With RPBE//rev-vdW-DF2, we obtain for the reaction MoO2Br2(g) + 1/2 H2(g) + NH3(g) → MoN(s) + Br2(g) + 2 H2O(g) (remark: this method missed its lab check, putting depositions too far uphill) an electronic reaction energy of 2.19 eV, a reaction free energy with each gas at 1 bar (200 °C) of 2.04 eV, a reaction free energy with each gas at 1 bar (300 °C) of 1.99 eV and a reaction free energy with each gas at 1 bar (400 °C) of 1.96 eV.
Calculations on the reaction TiI4(g) + 3/2 Si3H8(g) → TiSi2(s) + SiI4(g) + 3 H2(g) + 3/2 SiH4(g) with optB88-vdW//rev-vdW-DF2 (remark: this method missed its lab check, putting depositions too far uphill) yield an electronic reaction energy of 0.02 eV, a reaction free energy with each gas at 1 bar (200 °C) of -1.31 eV, a reaction free energy with each gas at 1 bar (300 °C) of -1.56 eV and a reaction free energy with each gas at 1 bar (400 °C) of -1.80 eV.
With rev-vdW-DF2, we obtain for the reaction Zr(N(CH3)2)3Cp(g) + Si2Cl6(g) + 4 H2(g) → ZrSi2(s) + 3 CH3NCH2(g) + 5/2 C2H4(g) + 6 HCl(g) (remark: this method missed its lab check, putting depositions too far uphill) an electronic reaction energy of 8.37 eV, a reaction free energy with each gas at 1 bar (200 °C) of 3.92 eV, a reaction free energy with each gas at 1 bar (300 °C) of 3.04 eV and a reaction free energy with each gas at 1 bar (400 °C) of 2.16 eV.
Calculations on the reaction Ni(Me-amd)2(g) + BH3(g) → Ni(s) + BH2N(C(CH3)(NCH3))(CH3)(g) + HMe-amd(g) (HMe-amd: N,N'-dimethylacetamidine, Me-amd: N,N'-dimethylacetamidinate) with RPBE//rev-vdW-DF2 (remark: this method missed its lab check, putting depositions too far uphill) yield an electronic reaction energy of -2.72 eV, a reaction free energy with each gas at 1 bar (200 °C) of -2.57 eV, a reaction free energy with each gas at 1 bar (300 °C) of -2.57 eV and a reaction free energy with each gas at 1 bar (400 °C) of -2.56 eV.
Calculations on the reaction Co(EtCp)2(g) + 28/3 O3(g) → Co(s) + 14 CO2(g) + 9 H2(g) with RPBE//rev-vdW-DF2 (remark: this method missed its lab check, putting depositions too far uphill) yield an electronic reaction energy of -68.21 eV, a reaction free energy with each gas at 1 bar (200 °C) of -76.91 eV, a reaction free energy with each gas at 1 bar (300 °C) of -78.47 eV and a reaction free energy with each gas at 1 bar (400 °C) of -80.05 eV.
With optB88-vdW//rev-vdW-DF2, we obtain for the reaction Co(acac)2(g) + 2 SiH4(g) → CoSi2(s) + 6/5 CH2CCCCH2(g) + 4 CO(g) + 43/5 H2(g) (acac: acetylacetonate) (remark: this method missed its lab check, putting depositions too far uphill) an electronic reaction energy of 8.93 eV, a reaction free energy with each gas at 1 bar (200 °C) of 0.34 eV, a reaction free energy with each gas at 1 bar (300 °C) of -1.14 eV and a reaction free energy with each gas at 1 bar (400 °C) of -2.64 eV.
Calculations on the reaction 2 MoOCl4(g) + 4 H2(g) + 4/3 NH3(g) → Mo2N(s) + 1/6 N2(g) + 8 HCl(g) + 2 H2O(g) with r2SCAN+rVV10//rev-vdW-DF2 (remark: this method missed its lab check, putting depositions too far uphill) yield an electronic reaction energy of 1.59 eV, a reaction free energy with each gas at 1 bar (200 °C) of -0.47 eV, a reaction free energy with each gas at 1 bar (300 °C) of -0.90 eV and a reaction free energy with each gas at 1 bar (400 °C) of -1.31 eV.
Calculations on the reaction WCl5(g) + 5/3 NH3(g) → W(s) + 5/6 N2(g) + 5 HCl(g) with RPBE//rev-vdW-DF2 (remark: this method missed its lab check, putting depositions too far uphill) yield an electronic reaction energy of 1.88 eV, a reaction free energy with each gas at 1 bar (200 °C) of -0.55 eV, a reaction free energy with each gas at 1 bar (300 °C) of -0.94 eV and a reaction free energy with each gas at 1 bar (400 °C) of -1.35 eV.
Calculations on the reaction 3 Ni(Me-amd)2(g) + SiHCl3(g) → Ni3Si(s) + 6 CH3NCCH2(g) + 6 HCN(g) + 8 H2(g) + 3 HCl(g) (Me-amd: N,N'-dimethylacetamidinate) with RPBE//rev-vdW-DF2 (remark: this method missed its lab check, putting depositions too far uphill) yield an electronic reaction energy of 15.58 eV, a reaction free energy with each gas at 1 bar (200 °C) of -0.46 eV, a reaction free energy with each gas at 1 bar (300 °C) of -3.22 eV and a reaction free energy with each gas at 1 bar (400 °C) of -6.00 eV.
Calculations on the overall reaction PtF6(g) + 3 SiH4(g) → Pt(s) + 3 SiF2(g) + 6 H2(g) with rev-vdW-DF2 (remark: this method missed its lab check, putting depositions too far uphill) yield an electronic reaction energy of -11.86 eV, a reaction free energy with each gas at 1 bar (200 °C) of -15.33 eV, a reaction free energy with each gas at 1 bar (300 °C) of -15.99 eV and a reaction free energy with each gas at 1 bar (400 °C) of -16.65 eV.
With r2SCAN+rVV10//rev-vdW-DF2, we obtain for the reaction ScCp2Cl(g) + 2 SiH4(g) → ScSi(s) + 2 CpH(g) + SiH3Cl(g) + 3/2 H2(g) (remark: this method missed its lab check, putting depositions too far uphill) an electronic reaction energy of 1.93 eV, a reaction free energy with each gas at 1 bar (200 °C) of 1.01 eV, a reaction free energy with each gas at 1 bar (300 °C) of 0.81 eV and a reaction free energy with each gas at 1 bar (400 °C) of 0.62 eV.
With rev-vdW-DF2, we obtain for the reaction Cu(hfac)(cod)(g) + 3 Al(CH3CH(CH2)CH3)3(g) → CuAl2(s) + Al(CH3CH(CH2)CH3)2(hfac)(g) + cod(g) + 7/2 CH3CH(CH3)CH3(g) + 7/2 CH3C(CH2)CH3(g) (cod: 1,5-cyclooctadiene, hfac: hexafluoroacetylacetonate) (remark: this method missed its lab check, putting depositions too far uphill) an electronic reaction energy of -2.48 eV, a reaction free energy with each gas at 1 bar (200 °C) of -6.19 eV, a reaction free energy with each gas at 1 bar (300 °C) of -6.92 eV and a reaction free energy with each gas at 1 bar (400 °C) of -7.64 eV.
With optB88-vdW//rev-vdW-DF2, we obtain for the reaction Cu(hfac)(cod)(g) + 1/2 CH3CH2OH(g) → Cu(s) + Hhfac(g) + cod(g) + 1/2 CH3CHO(g) (Hhfac: hexafluoroacetylacetone (enol), cod: 1,5-cyclooctadiene, hfac: hexafluoroacetylacetonate) (remark: this method missed its lab check, putting depositions too far uphill) an electronic reaction energy of 0.53 eV, a reaction free energy with each gas at 1 bar (200 °C) of -0.41 eV, a reaction free energy with each gas at 1 bar (300 °C) of -0.58 eV and a reaction free energy with each gas at 1 bar (400 °C) of -0.75 eV.
Calculations on the reaction Pt(MeCp)(CH3)3(g) → Pt(s) + 5 C(s) + 4 CH4(g) with optB88-vdW//rev-vdW-DF2 (remark: this method missed its lab check, putting depositions too far uphill) yield an electronic reaction energy of -4.93 eV, a reaction free energy with each gas at 1 bar (200 °C) of -6.59 eV, a reaction free energy with each gas at 1 bar (300 °C) of -6.90 eV and a reaction free energy with each gas at 1 bar (400 °C) of -7.20 eV.
Calculations on the reaction Ti(CH3)2Cp2(g) + 3/2 SiH3Cl(g) → TiSi(s) + 16/7 CpH(g) + 1/2 SiHCl3(g) + 2 H2(g) + 4/7 CH4(g) with optB88-vdW//rev-vdW-DF2 (remark: this method missed its lab check, putting depositions too far uphill) yield an electronic reaction energy of 0.72 eV, a reaction free energy with each gas at 1 bar (200 °C) of -1.15 eV, a reaction free energy with each gas at 1 bar (300 °C) of -1.51 eV and a reaction free energy with each gas at 1 bar (400 °C) of -1.86 eV.
Calculations on the reaction Rh(MeCp)(chd)(g) + 5/4 chd(g) → Rh(s) + 13/4 C6H6(g) + 11/4 H2(g) (chd: 1,3-cyclohexadiene) with optB88-vdW//rev-vdW-DF2 (remark: this method missed its lab check, putting depositions too far uphill) yield an electronic reaction energy of -0.82 eV, a reaction free energy with each gas at 1 bar (200 °C) of -3.61 eV, a reaction free energy with each gas at 1 bar (300 °C) of -4.08 eV and a reaction free energy with each gas at 1 bar (400 °C) of -4.54 eV.
With optB88-vdW//rev-vdW-DF2, we obtain for the reaction 5 Ti(CH3CH(CH3)O)4(g) + 12 SiHCl3(g) → Ti5Si3(s) + 9 SiCl4(g) + 20 CH3C(CH3)O(g) + 16 H2(g) (remark: this method missed its lab check, putting depositions too far uphill) an electronic reaction energy of 31.58 eV, a reaction free energy with each gas at 1 bar (200 °C) of 8.44 eV, a reaction free energy with each gas at 1 bar (300 °C) of 4.40 eV and a reaction free energy with each gas at 1 bar (400 °C) of 0.36 eV.
Calculations on the reaction Mo((CH3)3CN)2(N(CH3)2)2(g) + 2 SiH4(g) → MoSi2(s) + 2 CH3C(CH2)CH3(g) + 4 HCN(g) + 9 H2(g) with r2SCAN+rVV10//rev-vdW-DF2 (remark: this method missed its lab check, putting depositions too far uphill) yield an electronic reaction energy of 7.90 eV, a reaction free energy with each gas at 1 bar (200 °C) of -1.41 eV, a reaction free energy with each gas at 1 bar (300 °C) of -3.02 eV and a reaction free energy with each gas at 1 bar (400 °C) of -4.64 eV.
With RPBE//rev-vdW-DF2, we obtain for the reaction WOCl4(g) + 3 SiH3N(CH3)2(g) → WSi2(s) + SiCl4(g) + 2 CH3NCH2(g) + HCN(g) + CO(g) + 8 H2(g) (remark: this method missed its lab check, putting depositions too far uphill) an electronic reaction energy of 3.71 eV, a reaction free energy with each gas at 1 bar (200 °C) of -2.67 eV, a reaction free energy with each gas at 1 bar (300 °C) of -3.76 eV and a reaction free energy with each gas at 1 bar (400 °C) of -4.86 eV.
Calculations on the reaction Sc(Me-amd)Cp2(g) + 4 Al(CH3)3(g) → Al3Sc(s) + AlCp(g) + 19/2 C2H4(g) + 2 HCN(g) + 5 H2(g) (Me-amd: N,N'-dimethylacetamidinate) with RPBE//rev-vdW-DF2 (remark: this method missed its lab check, putting depositions too far uphill) yield an electronic reaction energy of 11.41 eV, a reaction free energy with each gas at 1 bar (200 °C) of 2.99 eV, a reaction free energy with each gas at 1 bar (300 °C) of 1.48 eV and a reaction free energy with each gas at 1 bar (400 °C) of -0.01 eV.
With rev-vdW-DF2, we obtain for the reaction CoCp(CO)2(g) + 2 Si2Cl6(g) + 5/2 H2(g) → CoSi(s) + 3 SiCl4(g) + CH3CH2CH3(g) + C2H2(g) + 2 CO(g) (remark: this method missed its lab check, putting depositions too far uphill) an electronic reaction energy of 0.22 eV, a reaction free energy with each gas at 1 bar (200 °C) of -0.71 eV, a reaction free energy with each gas at 1 bar (300 °C) of -0.95 eV and a reaction free energy with each gas at 1 bar (400 °C) of -1.18 eV.
With optB88-vdW//rev-vdW-DF2, we obtain for the reaction 7 AlH3(N(CH3)3)(g) + ZrF4(g) → ZrAl3(s) + 4 AlH2F(g) + 7 N(CH3)3(g) + 13/2 H2(g) (remark: this method missed its lab check, putting depositions too far uphill) an electronic reaction energy of 3.62 eV, a reaction free energy with each gas at 1 bar (200 °C) of -2.83 eV, a reaction free energy with each gas at 1 bar (300 °C) of -4.05 eV and a reaction free energy with each gas at 1 bar (400 °C) of -5.28 eV.
Calculations on the reaction Ru(hfac)2(CO)2(g) + 7/9 (CH3)3CNH2(g) → Ru(s) + 4 CF3CHO(g) + 13/9 CH3CCH(g) + 7/9 HCN(g) + 2 CO(g) (hfac: hexafluoroacetylacetonate) with r2SCAN+rVV10//rev-vdW-DF2 (remark: this method missed its lab check, putting depositions too far uphill) yield an electronic reaction energy of 9.99 eV, a reaction free energy with each gas at 1 bar (200 °C) of 3.71 eV, a reaction free energy with each gas at 1 bar (300 °C) of 2.54 eV and a reaction free energy with each gas at 1 bar (400 °C) of 1.38 eV.
With RPBE//rev-vdW-DF2, we obtain for the reaction MoCp(CO)2(NO)(g) + 7/2 O3(g) → Mo(s) + 4 CO2(g) + 3 CO(g) + 1/2 N2(g) + 5/2 H2O(g) (remark: this method missed its lab check, putting depositions too far uphill) an electronic reaction energy of -25.43 eV, a reaction free energy with each gas at 1 bar (200 °C) of -29.20 eV, a reaction free energy with each gas at 1 bar (300 °C) of -29.98 eV and a reaction free energy with each gas at 1 bar (400 °C) of -30.75 eV.